BeGeN2 (102) surface (I-42d) / r2SCAN+U / surface energy 2.44 J/m2
Ba2VS4 (P21/m), (011) surface / r2SCAN+rVV10 / surface energy 0.45 J/m2
CdSnGeSbP (001) surface (P1) / DFT (r2SCAN) / surface energy 0.53 J/m2
Sr3Ga2O6 (10-11) surface (R-3m) / DFT (r2SCAN) (remark: may be polar) / surface energy 1.18 J/m2
CrN2 (P63/mmc), (10-11) surface, no spin / DFT (r2SCAN) / surface energy 2.73 J/m2
HfNi2Al5 (101) surface (I4/mmm), no spin / r2SCAN+rVV10 / surface energy 2.05 J/m2
YSe2 (011) surface (Immm) / r2SCAN+rVV10 / surface energy 0.45 J/m2
BaLaCuO2(BO3) (P4bm), (113)-oriented surface / DFT (r2SCAN) (remark: may be polar) / surface energy 1.06 J/m2
Pr2Pd4P3 (105) surface (I-4m2) / DFT (r2SCAN) / surface energy 1.27 J/m2
karrooite (MgTi2O5) (Cmcm), (011)-oriented surface / DFT (r2SCAN) / surface energy 1.05 J/m2
Hf2TaMn3 (21-30) surface (P63/mmc) / DFT (r2SCAN) / surface energy 2.33 J/m2
Zr6NiBi2 (P-62m), (11-21) surface, no spin / DFT (r2SCAN) / surface energy 1.52 J/m2
Pt2ZnGa (111) surface (Fm-3m) / r2SCAN+rVV10 (remark: perhaps lowered by a distortion) / surface energy 1.46 J/m2
Sc3MgO (100) surface (Pm-3m) / DFT (r2SCAN) / surface energy 1.26 J/m2
LuYO2(O2) (Cm), (201)-oriented surface / r2SCAN+rVV10 / surface energy 1.32 J/m2
YCu2Ge2 (116) surface (I4/mmm) / DFT (r2SCAN) / surface energy 1.22 J/m2